Simulation summary

crystal & space group & case & theory & remark & result \\
\hline
otherwise H-covered diamond(111) & - & reaction SiH2(g) → SiH2* (addition to dangling bonds; the Si atom bridges the two sites) at two neighbouring top atoms (bare C and bare C), 0.88 nm² cell & RPBE//r2SCAN+rVV10 & not checked against measurements; a structure isn't fully relaxed; its electronic state is in doubt & reaction energy with the separated reactants as the zero of energy, to the product -3.46 eV \\
a-In–Ga–Zn–O with cation ratio In:Ga:Zn = 3:2:1 & - & O atom (bonded to 4 In; 3.73 Å from the defect) at interstitial H (charge +1; as a hydroxyl; nearest metals Zn at 2.3 Å, In at 2.4 Å, In at 2.6 Å, In at 2.7 Å and In at 3.5 Å) & LAK on r2SCAN geometries & such values missed their lab check; a learned potential made the glass & C_Q (e²qQ/h) of ¹⁷O -1.44 MHz \\
germanium (110), monolayer hydrogen-terminated (one H per top Ge atom), after 0.7 H per nm² are replaced by chlorine & - & removal of one surface atom as GeCl(g), cell area 1.36 nm² & r2SCAN+rVV10 & not checked against measurements; an upper bound & ΔE_rem (minimum over sites found, any ligands supplied by the surface) 4.65 eV \\
amorphous GaZnO_x (Ga/Zn = 1/1) & - & H atom (neighbours Ga at 1.59 Å (which has 3 O), Zn at 2.17 Å (3 O); nearest O at 2.80 and 2.81 Å) at an O vacancy holding one H (charge +1; as H on metal; the missing O was bonded to 1 Ga and 3 Zn; nearest metals Ga at 1.9 Å, Zn at 2.1 Å, Zn at 2.7 Å, Ga at 2.8 Å and Zn at 3.1 Å) & r²SCAN & such values missed their lab check, which had only other elements; a learned potential made the glass & ²H QCC (C_Q) 0.067 MHz; EFG tensor asymmetry 0.13 \\
Al-terminated γ-TiAl(110) with subsurface interstitial O & - & indices of the four-atom cell, the most weakly bound atom of an adsorbed layer of 10.2 O atoms/nm² (7 per cell), with the others left on the surface, most stable site 2.15 to 5 Å deep & rev-vdW-DF2 & - & wavenumber ν̃ of the lowest of three localised oxygen vibrations in a static lattice 369 1/cm; O local vibrational mode (LVM) frequency, middle of three, host frozen 488 1/cm; largest of the three oxygen vibration frequencies in the rigid-lattice approximation 519 1/cm \\
wurtzite-structure ZnO with 50% of its cation sites occupied by Ca & - & stress-free, Zn24Ca24O48 SQS supercell, one configuration & GGA-PBEsol & the same calculation in r2SCAN+rVV10 missed its lab check & ordinary component of the high-frequency dielectric tensor, E ⊥ c 3.94; high-frequency dielectric constant parallel to the c axis 3.98 \\
OH-terminated anatase TiO2(001) (4.7 terminal OH nm⁻²) & - & N atom (bonded to 3 C, and to Ti of the surface) of intact adsorbed NEt3, surface concentration Γ = 0.78 nm⁻² & r2SCAN ΔSCF on r2SCAN+rVV10 geometries & not checked against measurements; the real surface's full reconstruction is left out; at best metastable, as a reacted form is lower & core-level N 1s binding-energy shift (relative to N bonded to 3 C in gaseous NEt3) 0.41 eV; initial-state part of the N 1s shift (relative to N bonded to 3 C in gaseous NEt3) 2.05 eV; final-state (screening) part of the N 1s shift (relative to N bonded to 3 C in gaseous NEt3) -1.64 eV \\
gas-phase dissociation AlMe2(NHtBu) → AlMe(NHtBu) + CH3 & - & - & CCSD(T)//ωB97X-D3(BJ) & not checked against measurements & BDE(0 K) 3.55 eV \\
nickel disilicide & Fm-3m & solute Hf atoms, chemical potentials bounded by the elemental phases or spontaneous vacancy formation, competing compounds not considered & PBEsol on r2SCAN geometries & the same calculation in r2SCAN missed its lab check; this route is in doubt & activation energy for Ni-vacancy-mediated diffusion at equilibrium under Ni-rich conditions, referenced to the most stable site 7.59 eV; equilibrium activation energy for diffusion by the Ni vacancy mechanism, relative to its most stable site (Si-rich limit) 4.20 eV \\
gallium antimonide & F-43m & Cu_i at the Sb-terminated core of the 90° Shockley partial, Burgers vector 1/6⟨112⟩, line along ⟨110⟩, glide plane (111), core structure: glide set, with the double-period reconstruction, one defect per 17.3 Å of line & HSE06 on r2SCAN geometries & not checked against measurements; includes the potential of a charged line, which depends on the cell; an electronic state is unsure & Fermi level above the bulk VBM at which the defect at the core changes between charge states -1 and -3 0.39 eV \\
rhenium & P63/mmc & osmium diffusing by the vacancy mechanism, occupying the Re lattice site, associated with a missing Re atom & r²SCAN & not checked against measurements & migration energy for three-dimensional diffusion 2.25 eV; maximum saddle-point energy of the dopant-moving jumps, with the lowest dopant–vacancy pair as zero 2.25 eV; E_b(solute–vacancy), with E_b > 0 for attraction 0.02 eV \\
amorphous In-Ga oxide (In:Ga = 1:2) & - & O atom (bonded to 2 In and 1 Ga at 1.81 to 2.10 Å), defect-free, quenched sample 8 & r²SCAN & such values missed their lab check; a learned potential made the glass & C_Q (e²qQ/h) of ¹⁷O 4.91 MHz; EFG tensor asymmetry 0.33 \\
Rh(111) (clean surface) & - & C atom (in CH3N; bonded to 3 H and N) of the adsorbed product of the step NMe2* → NMe* + CH3* (earlier: NMe2 is adsorbed alone), surface concentration Γ = 1.01 nm⁻² & r2SCAN on r2SCAN+rVV10 geometries & the product may have lower forms & ground-state Bader charge of C 0.29 e; Bader charge of C with the core hole (hole charge included) -0.75 e; screening electrons gained by the adsorbate with the core hole (Bader count, which overstates charge transfer) 0.62 \\
Ir(111) surface with a 1/4 ML (2×2) oxygen overlayer in fcc hollow sites & - & Br atom (in Br3Ti; bonded to Ti, and to Ir of the surface; one of 2 alike) of reacted TiBr4 (split into Br3Ti (on Ir and O) and Br (on Ir)), surface concentration Γ = 0.98 nm⁻² & r2SCAN ΔSCF on r2SCAN+rVV10 geometries & not checked against measurements; other products may be lower & Br 3d5/2 binding energy shift relative to Br bonded to Ti in gas-phase TiBr4 (work function of the adsorbate-free surface added) -2.20 eV; Br 3d5/2 BE shift, initial-state part (adsorbate-free surface WF added, reference: Br bonded to Ti in gas-phase TiBr4) 0.20 eV; Br 3d5/2 BE shift due to final-state effects, referenced to Br bound to Ti in TiBr4 vapor (WF of the adsorbate-free surface added to the BE) -2.40 eV \\
clean Si(001)-2×1 & - & band of the Ge-H stretch of GeH bonded to three Si (one mode per cell) at the reacting site after the step SnH4(g) → SnH3* + H* (at neighbouring atoms of two dimers in one row (bare Ge and bare Ge)), 2.4 nm² cell & GGA-PBEsol & not checked against measurements; the product may have lower forms; rough, from few k-points & total in-plane IR intensity per cell (both components added) 57 km/mol \\
4H-silicon carbide & P63mc & iridium at the carbon position (Ir_C), 4H, C(k) site, q = -1, off-center Ir, no phonon-carrier scattering, orientational average & HSE06 (partly with r2SCAN force constants) + T-matrix and Boltzmann transport & the same calculation in r2SCAN missed its lab check on dopants that give free carriers; the defect's scattering is probably a little low; rough, as it's largely extrapolated to long waves; from a small supercell, whose images affect the defect strongly & κ_L at room temperature with 1 × 10²¹ defects/cm³ 31.7 W/m-K \\
V_O near the orthorhombic HfO2(100)/amorphous SiO2 interface & - & orthorhombic HfO2, 1.8 Å from interface 1, Hf CN = 3 & HISS & one site in one model; the same calculation in HSE06 missed its lab check & effective electron correlation energy, U_eff, of the defect in charge state 0 1.39 eV; effective electron correlation energy, U_eff, of the defect in charge state -1 -0.51 eV \\
monoclinic zirconia & P21/c & fluorine–magnesium complex (F_O–Mg_Zr), charge 0, spin 1/2, on the O site with 3 Zr at a mean 2.09 Å, about C1 symmetry, nucleus: Mg with 1 F at 2.06 Å and 6 O at 2.14 to 2.45 Å, part of the defect, 2.18 Å from the atom with the most spin & HSE & this charge is never the stable one & ²⁵Mg nuclear quadrupole coupling constant -4.42 MHz; asymmetry parameter of the electric-field-gradient (EFG) tensor 0.83; local spin population from Voronoi analysis -0.003 electrons; s contribution to the site's PAW-sphere spin magnetisation -0.001 electrons; l = 1 component of the spin population in the atom's PAW sphere -0.001 electrons \\
a single In adatom on monolayer MoTe2 & - & unreacted with the surface & HSE06+D3(BJ)//r2SCAN+rVV10 & the same calculation in r2SCAN+rVV10 missed its lab check & E_b = E_slab + E_atom − E_slab+atom 1.75 eV \\
indium phosphide & F-43m & P-site O in the core of the 30° P-core Shockley partial, Burgers vector 1/6⟨112⟩, line along ⟨110⟩, glide plane (111), core structure: glide set, with its core atoms paired along the line, one defect per 16.7 Å of line & HSE06 on r2SCAN geometries & the same calculation in r2SCAN missed its lab check in Si; includes the potential of a charged line, which depends on the cell & E_b to the dislocation (E_b > 0 attractive), E_F at midgap, q_core = -1, q_bulk = +1 0.90 eV; binding energy to the dislocation in charge state +1 (positive = attractive) 0.51 eV \\
the aqueous cleavage of the Si-N bond of SiF3-N(SiH3)2 (a cluster model of silicon nitride) by water & - & no further explicit waters, etchant at 1 mol/L, associative path & PBE0-D3(BJ)/SMD//B3LYP-D4 & this method missed its lab check; the change with temperature is unreliable; ωB97M-V's Si-N barriers are far below those from measured etch rates & log10 of the reaction rate per bond in 1/s from the Eyring equation for pure water at 80 °C -4.1; log10 of the reaction rate per bond in 1/s from the Eyring equation for pure water at 160 °C -1.9 \\
pristine (-111) facet of m-HfO2 & - & C atom (in C6H16NSi; bonded to 3 H and C; one of 4 alike) of reacted SiH3(NiPr2) (split into C6H16NSi (on O) and H (on Hf)), surface concentration Γ = 0.76 nm⁻² & PBEsol ΔSCF on r2SCAN+rVV10 geometries & not checked against measurements; other products may be lower & C 1s XPS chemical shift referenced to the C atom bonded to C and 3 H in the free SiH3(NiPr2) molecule -0.32 eV \\
a single Si adatom on Cu(110) & - & - & r2SCAN+rVV10 & this method missed its lab check on barriers & adatom migration barrier for hopping in the most favourable direction 0.333 eV; hopping diffusion barrier E_hop along the next-easiest direction after the easiest 1.641 eV; adatom–substrate atom exchange barrier 0.332 eV \\
Sc at the Σ5 (210)[001] symmetric tilt grain boundary in bcc Mo & - & substituted for Mo, areal solute concentration 1.13 atoms/nm² & r²SCAN & - & shortest Sc-Mo contact 2.84 Å; QTAIM (Bader) atomic charge of the Sc solute 1.47 e; expansion normal to the boundary relative to the clean boundary 0.03 Å \\